Simulation summary

Q: What does PBEsol+SOC give for B-site Fe in cubic boron arsenide (F-43m, no. 216) (1-in-27 replacement)?
A: The total spin moment m<sub>s</sub> of the cell is 1 μ_B, the maximum local spin moment is 0.908 μ_B and the magnitude of the largest atomic orbital magnetic moment is 0.044 μ_B.